Calculated properties

formula	space group	theory	result
Y8Sb4AsSe3	R-3m	r2SCAN+rVV10	elastic constant (C11) 131 GPa; elastic constant (C12) 36.8 GPa; elastic constant (C13) 53.5 GPa; elastic constant (C33) 118 GPa; elastic constant (C44) 65.0 GPa; elastic constant (C14) -21.2 GPa
MgZnGa	C2/m	r2SCAN	elastic constant (C11) 80.5 GPa; elastic constant (C12) 49.9 GPa; elastic constant (C13) 56.3 GPa; elastic constant (C22) 128 GPa; elastic constant (C23) 40.6 GPa; elastic constant (C33) 90.5 GPa